crystal & case & theory & remark & indium-115 quadrupolar coupling C_Q [MHz] \\
\hline
reduced-density amorphous InGaZnO$_{4}$ (ρ = 5.24 g cm⁻³) & In atom (bonded to 5 O; 2.64 Å from the defect) at interstitial H (charge -1; as a hydroxyl; nearest metals In at 2.6 Å, In at 2.6 Å, Ga at 2.7 Å, Ga at 2.8 Å and In at 2.8 Å) & HSE06 on r2SCAN geometries & such values missed their lab check, which had only other elements; a learned potential made the glass; metals trap two of the electrons, and in HSE06 such forms are almost never as stable as charge +1 & 259 \\